Computed values

formula; space group; theory; result
rhombohedral NaLi2MnH6; R3; r2SCAN; "electron DOS effective mass 3.4 m0; 300 K effective density of conduction-band states NC 1.6e+20 cm^-3; ΔE to next CB (same spin) 0.19 eV; energy separation to the opposite-spin conduction band minimum 0.42 eV; hole effective mass mp* 6.0 m0; valence-band density-of-states effective mass 4.2 m0"
triclinic C12H10Br2N2Zn; P-1; r2SCAN+rVV10; "electron DOS effective mass 3.3 m0; 300 K effective density of conduction-band states NC 1.5e+20 cm^-3; energy offset of the second conduction band from the first 0.10 eV; hole effective mass mp* 3.1 m0; valence-band density-of-states effective mass 4.3 m0; effective valence band density of states (300 K) 2.2e+20 cm^-3"